Task: estimate the r2SCAN+D4 result for the lithium niobium oxide Li2NbO3 [C2/m, #12].
Answer: heat of formation -2.58 eV atom⁻¹